wurtzite gallium nitride in #186, B(N) defect, charge -1, 1 unpaired electron, no free-carrier scattering, averaged over directions by r2SCAN + T-matrix and Boltzmann transport (remark: this method missed its lab check on dopants that give free carriers; the defect's scattering is probably a little low; leaves out scattering by the defect's spin or reorientation; the change in the bonds probably reaches beyond the atoms calculated) → threshold defect concentration (lowering the lattice thermal conductivity at 300 K by 10%) 5.6e+18 cm⁻³, threshold defect concentration (lowering the lattice thermal conductivity at 300 K by 50%) 6.8e+19 cm⁻³
sapphire (alumina), Fe(Al) defect, charge +1, 2 unpaired electrons, no free-carrier scattering, averaged over directions by HSE06 (partly with r2SCAN force constants) + T-matrix and Boltzmann transport (remark: the same calculation in r2SCAN missed its lab check on dopants that give free carriers; the defect's scattering is probably a little low; leaves out scattering by the defect's spin or reorientation; the change in the bonds probably reaches beyond the atoms calculated) → threshold defect concentration (lowering the lattice thermal conductivity at 300 K by 10%) 8.2e+19 cm⁻³
zinc blende gallium antimonide, H(Sb) defect, neutral, H relaxed off the site, like an interstitial beside a vacancy by PBEsol (partly with r2SCAN force constants) + T-matrix and Boltzmann transport (remark: the same calculation in r2SCAN missed its lab check; from a small supercell, whose images affect the defect strongly; the host's gap nearly or wholly closes in this functional; rough, as an atom is too loosely held to be harmonic) → threshold defect concentration (lowering the lattice thermal conductivity at 300 K by 10%) 7.7e+17 cm⁻³, threshold defect concentration (lowering the lattice thermal conductivity at 300 K by 50%) 1.5e+19 cm⁻³
c-silicon, K(Si) defect, neutral, 1 unpaired electron, K relaxed off the site by HSE06 (partly with r2SCAN force constants) + T-matrix and Boltzmann transport (remark: the same calculation in r2SCAN missed its lab check; leaves out scattering by the defect's spin or reorientation; from a small supercell, whose images affect the defect strongly; rough, as an atom is too loosely held to be harmonic) → threshold defect concentration (lowering the lattice thermal conductivity at 300 K by 10%) 1.8e+18 cm⁻³, threshold defect concentration (lowering the lattice thermal conductivity at 300 K by 50%) 3.2e+19 cm⁻³
cubic diamond (carbon), Ir(C) defect, charge -1, no free-carrier scattering by PBEsol (partly with r2SCAN force constants) + T-matrix and Boltzmann transport (remark: the same calculation in r2SCAN missed its lab check on dopants that give free carriers; from a small supercell, whose images affect the defect strongly; the force constants are rough) → threshold defect concentration (lowering the lattice thermal conductivity at 300 K by 10%) 8.4e+17 cm⁻³, threshold defect concentration (lowering the lattice thermal conductivity at 300 K by 50%) 1.2e+19 cm⁻³
zinc blende ZnSe, Se vacancy, charge +2, no free-carrier scattering by HSE06 (partly with r2SCAN force constants) + T-matrix and Boltzmann transport (remark: the same calculation in r2SCAN missed its lab check on dopants that give free carriers; the defect's scattering is probably a little low; a lower structure may have been missed; this charge state may not be the stable one) → threshold defect concentration (lowering the lattice thermal conductivity at 300 K by 10%) 8.1e+18 cm⁻³, threshold defect concentration (lowering the lattice thermal conductivity at 300 K by 50%) 1.1e+20 cm⁻³
cubic BAs in F-43m, Y on B's site, charge +2, Y relaxed off the site, no free-carrier scattering by r2SCAN + T-matrix and Boltzmann transport (remark: this method missed its lab check on dopants that give free carriers; rough, as its electronic state depends on the k-points; sensitive to a small gap between the defect's levels) → threshold defect concentration (lowering the lattice thermal conductivity at 300 K by 10%) 2.7e+17 cm⁻³, threshold defect concentration (lowering the lattice thermal conductivity at 300 K by 50%) 2.7e+18 cm⁻³
beta-gallium oxide in #12, Ir(Ga) defect, octahedral Ga site, neutral, averaged over directions by PBEsol (partly with r2SCAN force constants) + T-matrix and Boltzmann transport (remark: the same calculation in r2SCAN missed its lab check) → threshold defect concentration (lowering the lattice thermal conductivity at 300 K by 10%) 1e+20 cm⁻³
wurtzite indium nitride in #186, vanadium replacing In, charge +2, no free-carrier scattering, averaged over directions by r2SCAN + T-matrix and Boltzmann transport (remark: this method missed its lab check on dopants that give free carriers; the defect's scattering is probably a little low; the change in the bonds probably reaches beyond the atoms calculated) → threshold defect concentration (lowering the lattice thermal conductivity at 300 K by 10%) 4.9e+18 cm⁻³, threshold defect concentration (lowering the lattice thermal conductivity at 300 K by 50%) 9.8e+19 cm⁻³
cubic indium phosphide in #216, W(In) defect, neutral, 1 unpaired electron by HSE06 (partly with r2SCAN force constants) + T-matrix and Boltzmann transport (remark: the same calculation in r2SCAN missed its lab check; leaves out scattering by the defect's spin or reorientation; from a small supercell, whose images affect the defect strongly) → threshold defect concentration (lowering the lattice thermal conductivity at 300 K by 10%) 6e+18 cm⁻³, threshold defect concentration (lowering the lattice thermal conductivity at 300 K by 50%) 9.2e+19 cm⁻³
ZnInGaO4 in R3m, Er on Ga's site, ordered model, neutral, averaged over directions by r2SCAN + T-matrix and Boltzmann transport (remark: this method missed its lab check; the real, disordered material conducts heat much less well) → threshold defect concentration (lowering the lattice thermal conductivity at 300 K by 50%) 9.7e+20 cm⁻³
rutile tin dioxide in #136, Fe(Sn) defect, charge -1, 5 unpaired electrons, no free-carrier scattering, averaged over directions by PBEsol (partly with r2SCAN force constants) + T-matrix and Boltzmann transport (remark: the same calculation in r2SCAN missed its lab check on dopants that give free carriers; the defect's scattering is probably a little low; leaves out scattering by the defect's spin or reorientation) → threshold defect concentration (lowering the lattice thermal conductivity at 300 K by 10%) 1.3e+20 cm⁻³
4H-SiC in P63mc, Ti on C's site, 4H polytype, hexagonal (h) C site, charge +1, 1 unpaired electron, Ti relaxed off the site, like an interstitial beside a vacancy, no free-carrier scattering, averaged over directions by PBEsol (partly with r2SCAN force constants) + T-matrix and Boltzmann transport (remark: the same calculation in r2SCAN missed its lab check on dopants that give free carriers; the defect's scattering is probably a little low; leaves out scattering by the defect's spin or reorientation; from a small supercell, whose images affect the defect strongly) → threshold defect concentration (lowering the lattice thermal conductivity at 300 K by 10%) 2.1e+18 cm⁻³, threshold defect concentration (lowering the lattice thermal conductivity at 300 K by 50%) 3.5e+19 cm⁻³
AlSb in F-43m, Fe on Al's site, neutral, 5 unpaired electrons by r2SCAN + T-matrix and Boltzmann transport (remark: this method missed its lab check; leaves out scattering by the defect's spin or reorientation) → threshold defect concentration (lowering the lattice thermal conductivity at 300 K by 10%) 1.2e+19 cm⁻³, threshold defect concentration (lowering the lattice thermal conductivity at 300 K by 50%) 1.6e+20 cm⁻³
beta-silicon nitride in #176, Hf(Si) defect, charge -2, no free-carrier scattering, averaged over directions by r2SCAN + T-matrix and Boltzmann transport (remark: this method missed its lab check on dopants that give free carriers; the defect's scattering is probably a little low; this method makes the pure crystal's conductivity far too high; a defect's relative effect may be much too large) → threshold defect concentration (lowering the lattice thermal conductivity at 300 K by 10%) 1.2e+18 cm⁻³, threshold defect concentration (lowering the lattice thermal conductivity at 300 K by 50%) 1.8e+19 cm⁻³
diamond-cubic Ge in Fd-3m, interstitial P, charge -1, no free-carrier scattering by HSE06 (partly with r2SCAN force constants) + T-matrix and Boltzmann transport (remark: the same calculation in r2SCAN missed its lab check on dopants that give free carriers; rough, as its electronic state depends on the k-points; rough, as an atom is too loosely held to be harmonic) → threshold defect concentration (lowering the lattice thermal conductivity at 300 K by 10%) 8.1e+18 cm⁻³, threshold defect concentration (lowering the lattice thermal conductivity at 300 K by 50%) 1.7e+20 cm⁻³
zinc-blende GaP in F-43m, interstitial Al, charge +1, no free-carrier scattering by PBEsol (partly with r2SCAN force constants) + T-matrix and Boltzmann transport (remark: the same calculation in r2SCAN missed its lab check on dopants that give free carriers; the defect's scattering is probably a little low; may not be converged in the phonon mesh) → threshold defect concentration (lowering the lattice thermal conductivity at 300 K by 10%) 1.6e+18 cm⁻³, threshold defect concentration (lowering the lattice thermal conductivity at 300 K by 50%) 3.1e+19 cm⁻³